DFT results

Task: estimate the HSE06 result for Ag on Ga's site in CuAu-ordered GaAlAs2 in P-4m2 (an ordered alloy).
Answer: nearest-neighbor Ag-As distance (charge state +1) 2.57 angstrom, off-center displacement of Ag (charge state +1) 0.04 angstrom, nearest-neighbor Ag-As distance (charge state 0) 2.53 angstrom and off-center displacement of Ag (charge state 0) 0.03 angstrom